Computed values

According to r²SCAN, CdReO4F (C2/m) has an energy separation ΔE to the next valence band of 0.01 eV.
At the r2SCAN+rVV10 level, RbLa2CuSe4 (Cmcm) shows an energy separation ΔE to the next valence band of 0.00 eV.
At the r2SCAN+rVV10 level, CuGaBrCl3 (P1) shows an energy separation ΔE to the next valence band of 0.01 eV.
At the r2SCAN+rVV10 level, K4As2Se5 (P21/c) shows an energy separation ΔE to the next valence band of 0.00 eV.
At the r²SCAN level, Ag3Cl2F (Cmc21) shows an energy separation ΔE to the next valence band of 0.00 eV.
According to r2SCAN+rVV10, SrGe3Cl8 (Cm) has an energy separation ΔE to the next valence band of 0.09 eV.
According to r2SCAN+rVV10, Rb3Ca2PbBr9 (P-3m1) has an energy separation ΔE to the next valence band of 0.24 eV.
According to r²SCAN, K2BaPb3O8 (R3m) has an energy separation ΔE to the next valence band of 0.00 eV.
According to r2SCAN+rVV10, Rb2NaP (P63/mmc) has an energy separation ΔE to the next valence band of 0.00 eV.
According to r2SCAN+rVV10, Ba11InSb9 (Iba2) has an energy separation ΔE to the next valence band of 0.16 eV.
At the r²SCAN level, Tl2Se2O5 (P1) shows an energy separation ΔE to the next valence band of 0.05 eV.
According to r²SCAN, Na2Zn3Cl8 (R-3m) has an energy separation ΔE to the next valence band of 0.00 eV.
According to r²SCAN, CaSb10O10S6 (C2/c) has an energy separation ΔE to the next valence band of 0.00 eV.
According to r2SCAN+rVV10, RbCaInCl6 (P-31c) has an energy separation ΔE to the next valence band of 0.00 eV.
According to r2SCAN+rVV10, HgInS (C2/m) has an energy separation ΔE to the next valence band of 1.47 eV.
At the r²SCAN level, CaBe2N2 (I4/mcm) shows an energy separation ΔE to the next valence band of 0.24 eV.
At the r²SCAN level, AgZnIrF6 (P-31c) shows an energy separation ΔE to the next valence band of 0.00 eV.
According to r2SCAN+rVV10, HgInSI (P3m1) has an energy separation ΔE to the next valence band of 0.00 eV.
According to r2SCAN+rVV10, ordered KI0.5Cl0.5 (R-3m) has an energy separation ΔE to the next valence band of 0.00 eV.
At the r²SCAN level, Ac2Be2SiO7 (P-421m) shows an energy separation ΔE to the next valence band of 0.27 eV.
According to r²SCAN, O-form phosphorus pentoxide has an energy separation ΔE to the next valence band of 0.00 eV.
At the r2SCAN+rVV10 level, AlGeS (R-3m) shows an energy separation ΔE to the next valence band of 0.00 eV.
According to r²SCAN, Li8N2Po (I41md) has an energy separation ΔE to the next valence band of 0.00 eV.
At the r2SCAN+rVV10 level, Cs4Y3ScSe8 (R-3m) shows an energy separation ΔE to the next valence band of 0.00 eV.
According to r2SCAN+rVV10, Hg2BeTe3 (Cmc21) has an energy separation ΔE to the next valence band of 0.01 eV.
At the r²SCAN level, La2GeO4(CO3) (P-1) shows an energy separation ΔE to the next valence band of 0.09 eV.
According to r2SCAN+rVV10, CsTlGeI4 (I4mm) has an energy separation ΔE to the next valence band of 1.16 eV.
According to r²SCAN, ferroelectric perovskite cadmium titanate (Pna21) has an energy separation ΔE to the next valence band of 0.03 eV.
At the r2SCAN+rVV10 level, Cd(C2H6OS)2(SCN)2 (P-1) shows an energy separation ΔE to the next valence band of 0.02 eV.
According to r²SCAN, LiBaYS3 (Cmcm) has an energy separation ΔE to the next valence band of 0.00 eV.
At the r²SCAN level, Rb2LiBO3 (C2) shows an energy separation ΔE to the next valence band of 0.01 eV.
According to r²SCAN, CaMgSc4S8 (R3m) has an energy separation ΔE to the next valence band of 0.00 eV.